First-principles data

When a complex of a Ga atom occupying an Al lattice site and a missing N atom in 2H-aluminum nitride (charge -2, spin 1/2, about Cs symmetry, nucleus: N with 3 Al at 1.85 to 1.86 Å and 1 Ga at 2.06 Å, 4.3 Å from the atom with the most spin, mean of 2 alike) is calculated with HSE06, the ¹⁴N principal hyperfine coupling constant (smallest in magnitude) is 6.33 MHz, the ¹⁴N A-tensor eigenvalue of intermediate magnitude is 6.35 MHz, the ¹⁴N HFC tensor principal value of greatest magnitude is 8.85 MHz and the core contribution to A_iso(¹⁴N) is -0.69 MHz. We ran optB88-vdW//rev-vdW-DF2 on the reaction SiH4* → SiH3* + H* on Ru(0001) precovered with 11.8 F per nm² (1.02 nm² cell) (remark: the same calculation in rev-vdW-DF2 missed its lab check on clean surfaces' barriers; the barrier may be too high, as the path starts above the reactants' lowest state; the layer rearranges into a higher form than its reference, and a lower one may exist; a lower path, on which other bonds change too, may exist; the barrier may be too low, as DFT didn't follow the whole path) and found that its forward activation barrier from the adsorbed reactant is 0.89 eV. When the gas-phase reaction WCl5(NHMe2) → WCl5 + HNMe2 is calculated with ωB97M-V//PBE0-D3(BJ) (remark: this method missed its lab check; spin-orbit coupling is treated only roughly), the reaction Gibbs free energy at 700 K and 1 bar is 7 kJ mol⁻¹. When oxygen interstitial (O_i) in amorphous In-Ga oxide with In:Ga = 1:1 (at the position where it settles into a peroxide moiety at charge 0, one O threefold coordinated by In at 2.26, 2.31 and 2.41 Å, the other twofold at 2.16 and 2.30 Å) is calculated with HSE06 (relaxed in HSE06) (remark: a learned potential made the glass; not checked against measurements, and a related check on crystals missed; one site in one model; a lower form of another sort isn't counted), the effective electron correlation energy (U) is -0.93 eV. We ran LDA on Pca2₁ HfO₂ with 6.25% Gd on cation sites, compensated by vacancies on 1.56% of O sites (Hf₃₀Gd₂O₆₃ SQS (one configuration), (001) film strained biaxially by -3%, collective polarization reversal with role reversal of polar and spacer layers) (remark: the same calculation in r2SCAN+rVV10 missed its lab check; real films switch at far lower fields) and found that its intrinsic coercive field for forward switching, from the steepest slope of the energy path is 13.6 MV/cm and its Ec (intrinsic, max. path slope, backward) is 8.9 MV/cm. We ran HSE06 on r2SCAN geometries on one extra Ni atom in amorphous SiC:H containing 42% H (total charge -1, EF halfway between the band edges, sample mean over cells with the metal at each cell's lowest-energy site) (remark: not checked against measurements; the glass is a bond-switching model) and found that its E_sol (ref. free Ni atom) is -1.79 eV. We ran r2SCAN+rVV10 on the band of the antisymmetric deformation of CH3 bonded to In (4 modes per cell) at the reacting site after the step InMe3 → InMe2* + Me* on clean Rh(111) surface (supercell cross-section 1.0 nm²) (remark: not checked against measurements; the product may have lower forms) and found that its IR intensity per cell with the field normal to the surface is 0.1 km/mol. We ran HSE06-D3(BJ)//r2SCAN+rVV10 on the reaction SiCl3* → SiCl2* + Cl* (further dissociation; following Si2Cl6 → SiCl3* + SiCl3*; the grafted Si is bonded to one O of the surface; SiCl3 = trichlorosilyl) on bare anatase TiO2(101) (1.16 nm² cell) (remark: not checked against measurements; its electronic state is in doubt; other bonds change too; the initial surface has a lower form) and found that its energy change of the reaction is -1.53 eV. When Fe on Ga's site next to Si on Ga's site in wurtzite GaN (space group P63mc) (charge +1, spin 5/2, about C1 symmetry, nucleus: Ga with 4 N at 1.94 to 1.96 Å, 3.2 Å from the atom with the most spin) is calculated with HSE06 (remark: the sign means little, as η is near 1), the ⁶⁹Ga quadrupole coupling constant is 3.12 MHz and the EFG asymmetry parameter η is 0.99. We ran HSE06 ΔSCF on r2SCAN geometries on an In atom (with a share of the trapped electrons; neighbours O at 2.10, 2.12, 2.17 and 2.63 Å; nearest metal In at 2.95 Å; 3.96 Å from the defect) at interstitial H (charge -1; as a hydroxyl; nearest metals In at 2.5 Å, In at 2.7 Å, In at 2.8 Å, In at 3.2 Å and In at 3.3 Å) in amorphous multicomponent oxide with In, Ga and Zn cations in a mole ratio of 4:1:1 (remark: not checked against measurements; a learned potential made the glass; metals trap two of the electrons, and in HSE06 such forms are almost never as stable as charge +1; includes a lasting rearrangement of the glass; without the cell's charged background, about 0.2 eV higher per unit of positive charge) and found that its In 3d core-level shift (CLS) from the mean In binding energy in the pristine film is -0.38 eV. We ran r2SCAN+rVV10 on the reaction O-P(NMe2)2* + H2O → O-P(NMe2)(OH)* + HNMe2 (co-reactant's ligand exchange; following O-H* + P(NMe2)3 → O-P(NMe2)2* + HNMe2; the grafted P is bonded to one O of the surface) on low-cristobalite SiO₂(101) carrying 4.9 single (Q³) SiOH groups per 100 Å² (slab area 1.63 nm² per cell) and found that its vacuum-referenced highest occupied level of the reacted slab once any volatile product has desorbed is -6.18 eV, its position of the reacted slab's lowest empty electronic state relative to E_vac after release of any product gas is -1.04 eV and its reaction-induced change in the cell's outward surface dipole, with any gaseous byproduct removed, relative to the surface before the step is -0.07 e Å. We ran r2SCAN+rVV10 on the etch step (*N)2Si(OH)2 + H2O(g) + H2O(g) → (*N)Si(OH)3 + *NH + H2O(g) (H2O breaking the Si-N back bond, with a second H2O as the proton's relay; once the site has reacted with 1 H2O) on β-Si₃N₄(101̄0) (NH₂: 4.5 nm⁻², NH: 4.5 nm⁻²) (supercell cross-section 1.32 nm²) and found that its Si-O distance at the transition state (a bond that the reaction forms) is 1.95 Å, its O-H distance at the transition state (a bond that the reaction forms) is 1.41 Å, its N-H distance at the transition state (a bond that the reaction forms) is 1.20 Å, its O-H distance at the TS (shorter of the two bonds cleaved) is 1.06 Å, its O-H bond length at the saddle point, longer of two broken bonds is 1.42 Å and its silicon–nitrogen separation in the transition state for the bond that breaks is 1.96 Å. When a C atom (in C2H5Ga; bonded to 3 H and C) of the adsorbed product of the step O-H* + O-GaEt2* → (O)2GaEt* + C2H6 (earlier: GaEt3 binds at O-H and loses Et as C2H6) on hydroxylated rutile SnO₂(110) with 4.7 terminal and 4.7 bridging OH per nm² (coverage 0.78 × 10¹⁴ cm⁻²) is calculated with PBEsol ΔSCF on r2SCAN+rVV10 geometries (remark: not checked against measurements; the product may have lower forms), the ΔBE(C 1s) vs. C bonded to 3 H and C in GaEt3(g) is -0.78 eV. When an O atom (neighbours Ga at 1.80 Å (which has 4 O), Zn at 1.98 Å (4 O), Ga at 2.02 Å (5 O)) in a-GaZnO (Ga:Zn = 1:1) (quenched sample no. 6, free of defects, convolved with a 1 eV broadening function, energies calibrated on the observed peak of ZnO) is calculated with LAK with a full core hole on r2SCAN geometries (remark: not checked against measurements; a learned potential made the glass), the O K-edge absorption cross section at the 1st of 3 peaks is 1.03 Mb, the O K-edge absorption cross section at the 2nd of 3 peaks is 0.70 Mb and the O K-edge NEXAFS cross section at the 3rd of 3 maxima is 0.63 Mb. We ran r2SCAN+rVV10//rev-vdW-DF2 on solid Fe(C5H4Cl)2 (C5H4Cl has SMILES Clc1cc[cH-]c1) (molecular crystal, sp. gr. C2/c, Z(primitive) = 2) (remark: the same calculation in rev-vdW-DF2 missed its lab check on differences between like compounds; melting and decomposition are ignored) and found that its common logarithm of the equilibrium vapor pressure in Pa at 25 °C is -1.6, its common logarithm of the equilibrium vapor pressure in Pa at 50 °C is -0.2, its common logarithm of the equilibrium vapor pressure in Pa at 100 °C is 1.9, its common logarithm of the equilibrium vapor pressure in Pa at 150 °C is 3.5 and its temperature for a sublimation pressure of 1 Torr is 379 K. When an O atom (bonded to 3 Ga; 2.89 Å from the defect) at an O vacancy (charge +2; the missing O was bonded to 3 Ga; nearest metals Ga at 1.9 Å, Ga at 2.4 Å, Ga at 2.7 Å, Ga at 3.0 Å and Ga at 3.2 Å) in amorphous Ga₂O₃ is calculated with r2SCAN (remark: not checked against measurements; a learned potential made the glass; without the cell's charged background, about 0.2 eV higher per unit of positive charge; with the core hole its sign may differ), the initial-state ΔBE(O 1s) vs. the O mean in the defect-free film is 0.27 eV and the O 1s binding energy shift in the initial-state approximation, relative to the same atom without the defect is 0.26 eV.